Relaxed structures from a DFT study of interstitial H in amorphous In-Al oxide (In:Al = 2:1)

They can include metastable forms and reference structures, such as a clean host or a free molecule. Learned potentials proposed many of the starting structures, and made any amorphous part.

A periodic cell (Al20HIn40O90, charge +1), relaxed in r2SCAN:
151
Lattice="12.4341 0 0 0 12.4341 0 0 0 12.4341" pbc="T T T"
In 7.993 4.678 0.029
O 8.793 2.816 0.13
O 7.961 8.4 0.125
In 0.758 4.29 0.159
Al 6.239 7.906 0.196
O 9.597 5.924 0.322
O 5.425 9.445 0.3
O 7.55 11.596 0.332
In 4.192 2.301 0.411
O 1.866 6.057 0.403
In 0.709 0.614 0.664
O 10.691 0.909 0.661
O 6.182 1.643 0.668
O 11.273 3.947 0.818
O 2.892 0.639 0.876
In 10.522 11.267 1.135
Al 2.389 9.017 1.199
In 3.489 5.359 1.542
O 2.199 3.634 1.579
O 6.708 4.55 1.555
Al 11.783 8.066 1.595
Al 10.326 5.225 1.879
O 6.314 7.364 1.886
O 3.505 7.878 1.939
O 0.024 11.452 1.876
O 0.848 8.826 2.04
O 10.413 9.045 2.132
O 2.631 10.538 2.067
Al 3.599 11.999 2.082
In 8.451 8.132 2.219
O 5.231 11.382 2.228
O 11.671 6.427 2.264
O 0.234 1.796 2.404
In 10.521 1.989 2.418
O 4.663 2.74 2.5
In 6.804 2.666 2.451
In 7.312 11.702 2.49
In 5.171 9.252 2.556
O 8.257 1.213 2.897
Al 1.257 3.072 2.95
O 8.932 6.191 2.859
O 9.485 11.314 2.933
Al 0.9 10.404 2.976
O 10.008 3.874 3.062
O 7.185 9.616 3.123
In 6.476 5.671 3.269
O 4.297 5.782 3.404
O 3.399 0.407 3.638
O 0.291 4.314 3.648
Al 0.214 6.049 3.722
Al 3.297 7.254 3.652
Al 3.9 2.079 3.861
Al 10.272 9.938 3.884
O 1.673 6.869 4.006
O 6.999 3.807 4.246
O 12.006 9.838 4.181
O 2.356 2.785 4.295
O 4.21 8.565 4.386
O 9.257 8.547 4.474
O 1.694 10.903 4.537
O 10.659 1.574 4.751
O 7.066 11.735 4.806
In 8.902 0.436 4.868
In 11.057 3.75 4.907
O 11.358 6.029 4.985
In 9.214 6.445 4.956
O 7.1 6.749 4.983
Al 2.792 12.129 5.128
O 4.817 2.025 5.347
In 7.689 9.713 5.317
O 9.668 10.921 5.407
Al 0.523 10.054 5.698
Al 7.567 3.459 5.897
O 9.217 4.256 5.939
Al 1.85 2.667 5.993
O 7.636 1.662 6.147
O 4.15 11.496 6.067
In 5.851 0.331 6.182
O 2.024 0.88 6.24
O 0.127 2.95 6.234
In 4.046 9.331 6.32
In 11.765 1.07 6.61
In 5.972 6.589 6.631
O 6.103 9.218 6.585
O 12.351 11.498 6.62
Al 4.679 3.183 6.654
O 6.061 4.34 6.73
O 3.034 3.772 6.761
O 11.959 8.923 6.804
O 2.049 9.771 6.808
In 11.774 6.828 6.871
O 9.616 6.685 7.056
O 1.366 6.66 7.217
O 4.111 7.139 7.246
In 10.429 10.511 7.309
O 8.498 9.602 7.611
O 10.039 0.424 7.658
O 5.069 2.184 8.025
In 1.602 11.748 7.975
O 8.074 3.271 8.132
In 9.714 4.475 8.092
O 11.629 5.143 8.076
O 6.542 12.186 8.13
In 2.701 5.383 8.19
In 1.382 8.421 8.328
In 8.26 1.166 8.509
O 6.698 7.13 8.528
In 8.674 7.704 8.543
In 6.59 10.127 8.504
O 0.394 0.983 8.674
In 6.244 3.61 9.074
O 4.582 9.554 9.061
O 1.556 3.875 9.233
O 11.013 10.693 9.222
O 3.003 0.026 9.321
O 4.608 5.093 9.397
In 4.756 7.484 9.357
Al 12.319 4.335 9.456
O 1.482 10.202 9.468
In 4.959 0.763 9.649
O 2.683 7.118 9.626
O 10.963 3.231 9.713
O 9.13 5.726 9.723
In 11.214 0.198 9.814
O 12.343 7.94 9.785
In 1.911 1.912 9.987
O 6.803 1.703 10.077
H 8.232 5.502 10.054
O 9.547 8.29 10.273
O 9.394 0.975 10.431
O 7.279 10.082 10.538
In 3.27 10.511 10.523
O 3.816 2.178 10.784
O 6.811 4.701 10.79
In 12.027 9.83 10.812
O 12.35 5.404 10.891
Al 5.144 5.244 11.11
In 10.666 6.721 11.09
O 4.957 11.635 11.105
In 1.346 7.232 11.244
Al 8.744 9.42 11.335
O 5.39 6.97 11.404
O 0.082 11.884 11.374
O 0.604 2.319 11.658
In 10.666 2.578 11.671
O 10.133 10.331 11.843
In 7.77 1.119 11.885
O 2.318 9.127 11.889
Al 6.243 10.75 11.892
O 11.9 8.018 12.283
O 4.342 4.427 12.381

A periodic cell (Al20HIn40O90, charge +1), relaxed in HSE06:
151
Lattice="12.4341 0 0 0 12.4341 0 0 0 12.4341" pbc="T T T"
In 7.989 4.657 0.027
O 8.795 2.811 0.089
O 7.974 8.399 0.127
In 0.745 4.295 0.151
Al 6.255 7.907 0.186
O 9.584 5.904 0.327
O 1.875 6.043 0.35
O 5.444 9.444 0.292
O 7.53 11.616 0.324
In 4.197 2.302 0.42
In 0.719 0.611 0.664
O 10.689 0.922 0.684
O 6.183 1.677 0.651
O 11.274 3.948 0.821
O 2.891 0.651 0.896
In 10.524 11.28 1.134
Al 2.375 9.045 1.195
In 3.473 5.373 1.514
O 2.184 3.672 1.586
O 6.749 4.54 1.576
Al 11.781 8.065 1.601
Al 10.322 5.229 1.886
O 6.325 7.362 1.875
O 3.496 7.905 1.922
O 0.013 11.465 1.877
O 0.839 8.839 2.04
O 10.41 9.03 2.149
O 2.604 10.561 2.064
Al 3.594 12.001 2.094
In 8.452 8.137 2.218
O 5.218 11.368 2.232
O 11.68 6.421 2.263
O 0.259 1.804 2.397
In 10.571 2.009 2.422
O 4.661 2.705 2.513
In 6.79 2.657 2.456
In 5.179 9.243 2.539
In 7.3 11.691 2.479
O 8.213 1.191 2.893
O 8.95 6.213 2.874
O 9.476 11.303 2.918
Al 1.266 3.083 2.957
Al 0.886 10.416 2.979
O 10.016 3.871 3.063
O 7.182 9.613 3.114
In 6.475 5.67 3.264
O 4.3 5.799 3.353
Al 3.295 7.26 3.623
O 3.403 0.399 3.653
O 0.283 4.303 3.671
Al 0.212 6.038 3.724
Al 3.9 2.067 3.882
Al 10.265 9.945 3.885
O 1.682 6.845 3.983
O 6.981 3.804 4.241
O 11.998 9.853 4.189
O 2.359 2.782 4.304
O 4.211 8.562 4.364
O 9.241 8.565 4.491
O 1.686 10.906 4.539
O 10.645 1.576 4.736
In 8.888 0.444 4.84
O 7.067 11.734 4.796
In 11.044 3.751 4.917
O 11.358 6.03 4.989
In 9.215 6.469 4.963
O 7.096 6.712 4.992
Al 2.794 12.119 5.136
In 7.688 9.735 5.314
O 4.808 2.009 5.376
O 9.664 10.939 5.409
Al 0.527 10.056 5.703
Al 7.559 3.45 5.88
O 9.209 4.252 5.946
Al 1.847 2.652 5.998
O 7.634 1.66 6.13
O 4.157 11.488 6.059
In 5.859 0.312 6.172
O 2.032 0.87 6.249
O 0.118 2.914 6.221
In 4.059 9.325 6.29
In 11.746 1.054 6.601
In 5.972 6.539 6.634
O 6.109 9.276 6.581
O 12.356 11.498 6.631
Al 4.669 3.167 6.681
O 6.058 4.318 6.734
O 3.023 3.76 6.781
O 11.966 8.916 6.803
O 2.063 9.765 6.799
In 11.781 6.819 6.872
O 9.627 6.696 7.056
O 4.135 7.151 7.232
O 1.36 6.653 7.252
In 10.431 10.501 7.303
O 8.508 9.598 7.627
O 10.044 0.432 7.668
In 1.603 11.76 7.979
O 5.055 2.203 8.068
In 9.702 4.476 8.092
O 11.616 5.122 8.061
O 6.56 12.196 8.112
O 8.082 3.254 8.15
In 2.69 5.376 8.214
In 1.393 8.431 8.324
In 8.261 1.158 8.517
O 6.707 7.119 8.5
In 8.674 7.702 8.541
In 6.6 10.146 8.499
O 0.392 0.978 8.686
In 6.259 3.601 9.083
O 4.622 9.541 9.089
O 11.015 10.693 9.213
O 3.002 0.038 9.319
O 1.539 3.882 9.251
In 4.77 7.478 9.34
O 4.615 5.095 9.397
Al 12.3 4.343 9.461
O 1.506 10.214 9.452
O 2.698 7.125 9.621
In 4.937 0.783 9.675
O 10.958 3.238 9.737
O 9.13 5.726 9.716
In 11.206 0.192 9.802
O 12.375 7.977 9.799
In 1.89 1.917 9.992
O 6.795 1.687 10.078
H 8.24 5.494 10.053
O 9.547 8.272 10.276
O 9.394 0.96 10.428
O 7.295 10.081 10.532
In 3.287 10.5 10.501
O 3.779 2.167 10.812
O 6.816 4.698 10.788
In 12.022 9.842 10.806
O 12.328 5.421 10.887
Al 5.154 5.249 11.106
In 10.655 6.72 11.12
O 4.961 11.626 11.088
In 1.352 7.255 11.235
Al 8.752 9.414 11.333
O 5.413 6.971 11.39
O 0.054 11.887 11.381
O 0.603 2.32 11.67
In 10.671 2.572 11.679
In 7.762 1.125 11.879
O 2.318 9.146 11.887
O 10.136 10.318 11.859
Al 6.25 10.747 11.874
O 11.896 8.011 12.29
O 4.372 4.432 12.391

A periodic cell (Al20HIn40O90, charge -1), relaxed in r2SCAN:
151
Lattice="12.4341 0 0 0 12.4341 0 0 0 12.4341" pbc="T T T"
O 8.756 2.929 0.003
In 0.842 4.337 0.103
O 7.952 8.387 0.082
Al 6.223 7.904 0.185
O 5.428 9.454 0.303
In 4.237 2.304 0.351
O 9.638 5.997 0.365
O 1.856 6.146 0.381
O 7.548 11.632 0.375
O 6.218 1.65 0.601
In 0.791 0.665 0.723
O 10.646 0.974 0.709
O 2.955 0.647 0.865
O 11.372 4.072 0.854
In 10.607 11.309 1.114
Al 2.427 9.015 1.174
O 6.839 4.685 1.371
In 3.473 5.419 1.533
O 2.152 3.746 1.65
Al 11.802 8.069 1.571
Al 10.318 5.248 1.905
O 6.324 7.433 1.898
O 3.523 7.877 1.931
O 0.079 11.509 1.919
O 0.868 8.85 1.99
O 2.674 10.539 2.042
O 10.44 9.071 2.087
Al 3.649 11.997 2.067
In 8.484 8.141 2.188
O 5.283 11.409 2.243
In 6.896 2.774 2.252
O 11.67 6.47 2.321
O 0.213 1.836 2.437
O 4.702 2.752 2.429
In 7.392 11.76 2.533
In 10.471 1.885 2.578
In 5.219 9.283 2.576
O 8.273 1.277 2.936
O 8.935 6.208 2.884
O 9.574 11.366 2.907
Al 1.209 3.138 2.979
Al 0.94 10.399 2.965
O 10.045 3.865 3.064
O 7.248 9.659 3.106
In 6.513 5.715 3.19
O 4.316 5.808 3.379
O 3.39 0.416 3.599
Al 3.316 7.276 3.652
Al 3.91 2.096 3.785
O 0.286 4.359 3.759
Al 0.202 6.095 3.784
Al 10.304 9.953 3.848
O 1.684 6.906 4.017
O 6.959 3.841 4.079
O 12.039 9.806 4.154
O 2.364 2.788 4.264
O 9.29 8.547 4.418
O 4.187 8.621 4.365
O 1.716 10.894 4.525
O 10.651 1.604 4.763
O 7.128 11.746 4.837
In 11.017 3.797 4.966
O 11.338 6.061 5.05
In 9.184 6.489 4.985
O 7.071 6.755 4.991
In 8.927 0.451 5.093
Al 2.811 12.132 5.1
O 4.78 1.986 5.295
In 7.75 9.706 5.324
O 9.71 10.874 5.369
Al 7.467 3.494 5.718
Al 0.534 10.036 5.682
O 9.095 4.329 5.894
Al 1.85 2.647 5.957
O 4.162 11.485 6.029
O 7.537 1.746 6.096
In 5.846 0.323 6.175
O 2.03 0.866 6.214
O 0.132 2.925 6.212
In 4.085 9.317 6.342
O 6.137 9.224 6.52
In 11.765 1.064 6.628
Al 4.653 3.119 6.619
O 12.352 11.489 6.577
O 3.022 3.742 6.744
O 6.034 4.223 6.653
In 6.155 6.624 6.827
O 11.995 8.901 6.815
O 2.064 9.765 6.795
In 11.757 6.764 6.988
O 9.653 6.798 7.109
O 1.345 6.605 7.247
O 9.857 0.419 7.299
O 4.208 7.145 7.264
In 10.427 10.489 7.311
O 8.555 9.547 7.605
H 7.492 5.798 7.799
O 5.031 2.118 7.995
In 1.575 11.728 7.962
In 9.405 4.748 8.077
O 11.461 4.935 8.057
O 6.539 12.106 8.095
In 2.725 5.358 8.18
O 8.181 3.165 8.312
In 1.372 8.432 8.296
In 8.269 1.077 8.534
In 6.595 10.02 8.52
O 0.425 0.986 8.627
In 8.645 7.642 8.711
O 6.613 7.844 8.831
In 6.268 3.546 9.002
O 4.433 9.638 8.994
O 1.535 3.861 9.187
O 11.073 10.957 9.163
O 2.97 0.025 9.318
O 4.569 5.145 9.334
Al 12.261 4.214 9.434
In 4.654 7.57 9.432
O 1.407 10.206 9.474
In 4.967 0.69 9.614
O 2.624 7.137 9.611
O 12.295 7.94 9.719
O 11.215 2.861 9.898
O 9.15 5.782 9.921
In 11.319 0.413 9.971
O 6.779 1.607 10.045
In 1.958 1.94 9.968
O 9.647 8.461 10.279
O 9.338 0.797 10.373
In 3.214 10.546 10.517
O 7.275 10.203 10.579
O 3.876 2.179 10.724
In 11.887 9.855 10.703
O 6.59 4.472 10.802
O 12.347 5.361 10.825
Al 5.038 5.192 11.077
In 10.661 6.725 11.056
In 1.295 7.285 11.216
O 4.9 11.642 11.154
Al 8.718 9.493 11.348
O 5.341 6.91 11.454
O 0.07 11.91 11.469
In 7.817 1.133 11.829
O 0.807 2.322 11.75
O 10.117 10.398 11.85
In 10.716 2.689 11.871
O 2.366 9.117 11.869
Al 6.228 10.803 11.933
In 8.07 4.856 12.112
O 11.902 8.033 12.25
O 4.156 4.42 12.333

A periodic cell (Al20HIn40O90, charge -1), relaxed in HSE06:
151
Lattice="12.4341 0 0 0 12.4341 0 0 0 12.4341" pbc="T T T"
In 0.844 4.349 0.089
O 7.96 8.394 0.094
Al 6.234 7.915 0.182
O 1.886 6.131 0.311
O 5.44 9.461 0.311
In 4.252 2.307 0.374
O 9.619 5.962 0.356
O 7.529 11.649 0.361
O 6.237 1.692 0.595
In 0.808 0.667 0.729
O 10.632 0.985 0.726
O 2.959 0.657 0.893
O 11.39 4.091 0.853
In 10.623 11.322 1.103
Al 2.42 9.038 1.171
O 6.858 4.648 1.43
In 3.465 5.444 1.508
Al 11.802 8.065 1.57
O 2.148 3.784 1.65
Al 10.325 5.252 1.905
O 6.33 7.42 1.889
O 3.512 7.889 1.914
O 0.079 11.52 1.919
O 0.862 8.861 1.983
O 2.662 10.551 2.047
O 10.439 9.05 2.096
Al 3.649 11.998 2.087
In 8.484 8.145 2.191
In 6.875 2.744 2.302
O 11.681 6.465 2.318
O 5.279 11.404 2.259
O 0.22 1.85 2.422
O 4.705 2.698 2.46
In 7.399 11.748 2.52
In 10.479 1.882 2.588
In 5.227 9.28 2.564
O 8.273 1.263 2.933
O 8.949 6.223 2.89
O 9.57 11.343 2.876
Al 1.215 3.149 2.973
Al 0.93 10.404 2.968
O 10.058 3.86 3.053
O 7.245 9.652 3.096
In 6.504 5.712 3.205
O 4.315 5.821 3.343
O 3.381 0.404 3.62
Al 3.314 7.282 3.631
Al 3.903 2.076 3.821
O 0.288 4.354 3.771
Al 0.205 6.087 3.783
Al 10.301 9.951 3.838
O 1.688 6.897 4.002
O 6.944 3.839 4.1
O 12.035 9.811 4.157
O 2.359 2.785 4.267
O 4.195 8.618 4.341
O 9.276 8.557 4.425
O 1.704 10.891 4.528
O 10.643 1.602 4.752
O 7.144 11.759 4.807
In 11.012 3.794 4.958
O 11.339 6.056 5.046
In 9.184 6.499 4.984
O 7.067 6.731 5.013
In 8.923 0.462 5.096
Al 2.792 12.128 5.114
O 4.754 1.956 5.343
In 7.759 9.73 5.314
O 9.711 10.885 5.359
Al 7.462 3.481 5.731
Al 0.536 10.031 5.687
O 9.095 4.317 5.886
Al 1.837 2.643 5.957
O 4.14 11.487 6.035
O 7.518 1.733 6.087
In 5.847 0.273 6.155
O 2.01 0.864 6.219
O 0.116 2.903 6.201
In 4.099 9.31 6.31
O 6.134 9.404 6.501
In 11.761 1.053 6.626
O 6.012 4.209 6.648
O 12.357 11.485 6.585
Al 4.633 3.102 6.654
O 3.002 3.736 6.761
In 6.154 6.511 6.836
O 12.001 8.889 6.814
O 2.076 9.751 6.789
In 11.757 6.746 6.98
O 9.655 6.797 7.092
O 4.252 7.176 7.229
O 9.853 0.432 7.283
O 1.334 6.592 7.282
In 10.433 10.49 7.298
O 8.576 9.555 7.61
H 7.493 5.721 7.82
O 11.455 4.911 8.046
In 1.569 11.734 7.972
O 5.005 2.175 8.069
In 9.402 4.748 8.058
O 6.544 12.13 8.089
In 2.695 5.339 8.22
O 8.179 3.156 8.288
In 1.373 8.438 8.289
In 8.255 1.072 8.523
In 6.608 10.031 8.505
O 0.412 0.978 8.639
In 8.665 7.655 8.702
O 6.629 7.829 8.733
In 6.296 3.547 9.028
O 4.473 9.63 9.027
O 11.081 10.96 9.147
O 1.514 3.85 9.209
O 2.966 0.035 9.318
O 4.56 5.167 9.339
Al 12.237 4.206 9.441
In 4.677 7.569 9.392
O 1.426 10.215 9.463
In 4.947 0.721 9.644
O 2.638 7.158 9.598
O 12.32 7.976 9.733
O 11.216 2.844 9.929
O 9.19 5.819 9.856
In 11.296 0.411 9.968
In 1.936 1.932 9.985
O 6.769 1.618 10.053
O 9.309 0.751 10.341
O 9.65 8.457 10.288
In 3.231 10.536 10.497
O 7.275 10.176 10.573
In 11.874 9.865 10.69
O 3.833 2.162 10.773
O 6.615 4.533 10.789
O 12.326 5.362 10.817
Al 5.051 5.223 11.074
In 10.648 6.715 11.068
O 4.904 11.639 11.141
In 1.303 7.317 11.204
O 5.359 6.94 11.431
Al 8.723 9.488 11.352
O 0.033 11.924 11.479
In 7.817 1.136 11.818
O 0.809 2.327 11.769
In 10.746 2.697 11.901
O 2.363 9.142 11.869
O 10.122 10.387 11.861
Al 6.23 10.799 11.917
In 8.041 4.812 12.178
O 11.898 8.008 12.254
O 8.777 2.914 12.381
O 4.226 4.433 12.358

A periodic cell (Al20HIn40O90, charge +1), relaxed in r2SCAN:
151
Lattice="12.4341 0 0 0 12.4341 0 0 0 12.4341" pbc="T T T"
O 8.774 2.902 0.02
In 0.811 4.335 0.14
O 7.962 8.435 0.112
Al 6.237 7.915 0.168
O 5.41 9.45 0.28
O 7.551 11.614 0.335
In 4.208 2.318 0.4
O 9.636 5.988 0.354
O 1.825 6.133 0.445
O 6.192 1.63 0.613
In 0.779 0.63 0.787
O 10.616 0.904 0.779
O 2.924 0.665 0.929
O 11.352 4.074 0.875
Al 2.407 9.036 1.209
In 10.596 11.241 1.174
O 6.838 4.649 1.361
O 2.141 3.686 1.641
In 3.441 5.391 1.578
Al 11.799 8.064 1.596
Al 10.309 5.242 1.916
O 6.318 7.432 1.877
O 3.513 7.898 1.957
O 0.853 8.858 2.027
O 0.049 11.508 1.991
O 10.433 9.078 2.101
O 2.659 10.554 2.092
Al 3.638 12.013 2.123
In 8.465 8.155 2.201
O 5.273 11.411 2.237
In 6.879 2.753 2.259
O 11.655 6.467 2.341
O 0.183 1.834 2.468
O 4.694 2.771 2.461
In 7.37 11.762 2.524
In 10.446 1.851 2.641
In 5.195 9.282 2.553
O 8.919 6.203 2.858
O 8.249 1.268 2.976
Al 1.203 3.121 3.005
Al 0.926 10.398 3.016
O 9.536 11.353 2.953
O 10.044 3.856 3.095
In 6.493 5.702 3.13
O 7.211 9.666 3.122
O 4.305 5.811 3.403
O 3.427 0.432 3.672
Al 3.306 7.285 3.669
Al 3.92 2.127 3.836
O 0.299 4.365 3.775
Al 0.202 6.1 3.798
Al 10.283 9.948 3.889
O 1.675 6.924 4.045
O 6.923 3.845 4.077
O 12.017 9.808 4.199
O 2.357 2.788 4.3
O 9.249 8.545 4.422
O 4.228 8.598 4.391
O 1.698 10.911 4.573
O 10.625 1.603 4.826
In 9.184 6.484 4.939
O 7.072 6.733 4.922
O 7.093 11.773 4.87
In 11.039 3.796 4.981
In 8.902 0.442 5.128
O 11.32 6.064 5.058
Al 2.78 12.159 5.154
O 4.817 2.085 5.343
In 7.694 9.721 5.305
O 9.655 10.849 5.414
Al 7.471 3.514 5.684
Al 0.512 10.046 5.722
O 9.074 4.343 5.901
Al 1.854 2.672 6.001
O 4.141 11.509 6.078
In 5.812 0.377 6.176
O 7.557 1.796 6.193
O 2.008 0.89 6.28
O 0.125 2.932 6.261
In 4.037 9.359 6.324
In 5.96 6.721 6.576
O 6.111 9.182 6.56
O 12.328 11.497 6.626
In 11.751 1.071 6.682
Al 4.698 3.216 6.676
O 6.14 4.328 6.742
O 3.044 3.782 6.766
O 11.946 8.913 6.839
O 2.031 9.759 6.829
In 11.71 6.824 6.971
O 9.524 6.811 7.087
O 4.078 7.179 7.219
O 9.84 0.373 7.345
O 1.285 6.572 7.304
In 10.397 10.49 7.338
O 8.489 9.582 7.691
O 5.079 2.204 8.041
In 9.396 4.844 8.005
O 11.443 4.996 8.021
In 1.519 11.716 8.027
O 6.509 12.162 8.08
In 2.697 5.348 8.219
In 1.401 8.392 8.326
In 8.241 1.08 8.505
O 6.666 7.128 8.507
In 6.572 10.121 8.499
O 8.365 3.198 8.551
In 8.617 7.707 8.75
O 0.298 0.958 8.75
In 6.353 3.567 9.042
O 4.575 9.536 9.056
O 1.478 3.818 9.183
O 11.116 10.796 9.195
O 2.948 0.029 9.323
Al 12.269 4.354 9.4
O 4.547 5.114 9.363
In 4.747 7.45 9.355
H 10.181 2.954 9.529
O 1.462 10.164 9.504
In 4.914 0.76 9.649
O 2.673 7.129 9.635
O 12.326 7.895 9.751
O 11.056 3.106 9.93
O 9.142 5.817 9.866
O 6.794 1.574 10.05
In 1.875 1.9 10.006
In 11.279 0.166 10.106
O 9.65 8.456 10.321
O 9.42 0.949 10.376
O 7.26 10.117 10.545
In 3.263 10.485 10.531
O 3.776 2.171 10.788
O 12.372 5.378 10.847
In 11.956 9.76 10.787
O 6.578 4.422 10.859
Al 5.039 5.184 11.101
In 10.658 6.717 11.063
O 4.916 11.639 11.111
In 1.344 7.258 11.246
O 5.426 6.909 11.398
Al 8.737 9.518 11.371
O 0.137 11.812 11.544
O 0.604 2.294 11.738
In 7.808 1.134 11.845
O 10.126 10.473 11.821
O 2.347 9.115 11.903
Al 6.222 10.785 11.906
In 10.749 2.595 11.981
In 8.083 4.828 12.127
O 11.903 8.031 12.273
O 4.149 4.439 12.365

A periodic cell (Al20HIn40O90, charge +1), relaxed in HSE06:
151
Lattice="12.4341 0 0 0 12.4341 0 0 0 12.4341" pbc="T T T"
In 0.807 4.345 0.127
O 7.96 8.432 0.124
Al 6.238 7.919 0.172
O 9.613 5.952 0.34
O 5.422 9.457 0.291
O 7.525 11.636 0.334
In 4.215 2.32 0.424
O 1.852 6.117 0.376
O 6.205 1.676 0.602
In 0.789 0.625 0.788
O 10.594 0.912 0.795
O 11.361 4.088 0.865
O 2.922 0.673 0.955
Al 2.398 9.06 1.203
In 10.601 11.248 1.169
O 6.857 4.608 1.423
In 3.431 5.412 1.545
O 2.138 3.716 1.635
Al 11.796 8.065 1.593
Al 10.313 5.243 1.91
O 6.321 7.419 1.876
O 3.503 7.918 1.94
O 0.845 8.87 2.02
O 0.041 11.516 1.99
O 10.429 9.062 2.111
O 2.64 10.569 2.094
Al 3.634 12.014 2.141
In 8.462 8.155 2.205
In 6.852 2.719 2.31
O 11.668 6.461 2.324
O 5.266 11.405 2.255
O 0.188 1.844 2.446
O 4.692 2.713 2.491
In 5.197 9.279 2.545
In 7.369 11.747 2.518
In 10.452 1.845 2.647
O 8.942 6.217 2.859
O 9.524 11.331 2.931
O 8.238 1.249 2.98
Al 1.212 3.122 2.994
Al 0.914 10.406 3.017
O 10.056 3.847 3.079
In 6.476 5.693 3.147
O 7.204 9.659 3.118
O 4.298 5.822 3.359
Al 3.301 7.29 3.644
O 3.427 0.416 3.695
O 0.3 4.354 3.774
Al 0.205 6.087 3.781
Al 3.913 2.105 3.872
Al 10.277 9.945 3.882
O 1.678 6.906 4.019
O 6.897 3.838 4.102
O 12.01 9.819 4.202
O 2.35 2.779 4.303
O 4.224 8.594 4.371
O 9.234 8.552 4.427
O 1.689 10.91 4.575
O 10.613 1.597 4.811
In 9.191 6.49 4.932
O 7.077 6.693 4.933
O 7.098 11.777 4.865
In 11.04 3.787 4.964
O 11.327 6.054 5.043
In 8.893 0.449 5.132
Al 2.78 12.14 5.169
In 7.697 9.741 5.293
O 4.797 2.063 5.389
O 9.651 10.855 5.409
Al 7.462 3.514 5.702
Al 0.511 10.05 5.727
O 9.08 4.33 5.891
Al 1.853 2.656 6.004
O 4.149 11.492 6.077
In 5.816 0.354 6.177
O 7.548 1.791 6.188
O 0.118 2.898 6.24
O 2.017 0.877 6.291
In 4.042 9.348 6.302
O 6.124 9.203 6.541
In 5.982 6.755 6.588
O 12.333 11.499 6.637
In 11.738 1.059 6.677
Al 4.692 3.21 6.712
O 3.033 3.772 6.786
O 6.138 4.318 6.768
O 11.951 8.906 6.833
O 2.039 9.76 6.823
In 11.729 6.81 6.945
O 9.55 6.802 7.061
O 4.106 7.218 7.206
O 9.839 0.38 7.33
O 1.29 6.581 7.325
In 10.399 10.486 7.329
O 8.504 9.574 7.701
In 9.424 4.828 7.976
O 11.465 4.975 7.995
In 1.525 11.733 8.03
O 5.069 2.234 8.098
O 6.54 12.156 8.063
In 2.679 5.344 8.243
In 1.397 8.412 8.322
In 8.242 1.073 8.505
O 8.379 3.191 8.534
O 6.677 7.18 8.504
In 6.59 10.117 8.496
In 8.649 7.696 8.732
O 0.291 0.956 8.757
In 6.387 3.564 9.051
O 4.609 9.536 9.078
O 1.466 3.823 9.205
O 11.102 10.793 9.189
O 2.945 0.057 9.322
In 4.747 7.456 9.348
Al 12.255 4.358 9.406
O 4.53 5.142 9.372
O 1.48 10.188 9.489
H 10.173 2.963 9.552
O 2.672 7.155 9.623
In 4.893 0.795 9.692
O 9.198 5.84 9.789
O 12.347 7.933 9.762
O 11.048 3.106 9.947
In 1.859 1.906 10.013
In 11.269 0.161 10.088
O 6.789 1.575 10.051
O 9.643 8.44 10.332
O 9.404 0.907 10.352
O 7.264 10.115 10.549
In 3.276 10.479 10.509
O 3.736 2.164 10.833
O 6.608 4.496 10.826
O 12.353 5.391 10.84
In 11.921 9.762 10.786
Al 5.048 5.206 11.096
In 10.641 6.706 11.075
O 4.912 11.634 11.103
In 1.345 7.291 11.233
O 5.417 6.929 11.4
Al 8.73 9.502 11.374
O 0.089 11.816 11.554
O 0.601 2.296 11.747
In 7.805 1.131 11.838
O 10.113 10.451 11.843
O 2.35 9.136 11.899
Al 6.221 10.784 11.897
In 10.771 2.596 12
In 8.05 4.78 12.192
O 11.893 8.022 12.273
O 8.792 2.884 12.393
O 4.222 4.442 12.391
